Calculated properties

crystal & case & theory & remark & log10 of the ratio of the uptake rate on Ru(0001) to that on SiO2 at 150 °C & log10 of the ratio of the uptake rate on Ru(0001) to that on SiO2 at 250 °C & log10 of the ratio of the uptake rate on Ru(0001) to that on SiO2 at 350 °C \\
\hline
bare Ru(0001) vs. a-SiO2 (4.1 OH/nm²) & initial uptake of bis(cyclopentadienyl)ruthenium after the inhibitor bis(dimethylamino)dimethylsilane (100 Pa; a layer with a one-molecule gap in each cell wherever it stays), 10 Pa precursor partial pressure & transition-state theory on optB88-vdW//r2SCAN+rVV10 (no better than guessing on published processes) & r2SCAN+rVV10 missed its lab check on sticking probabilities; first steps on ideal surfaces, not a film's selectivity; one patch of a glass that a learned potential made; the slab has a lower form; this approach missed its lab check on selectivity; uptake on Ru(0001) is rough; uptake on SiO2 may be too high & 20.7 & 17.6 & 15.4 \\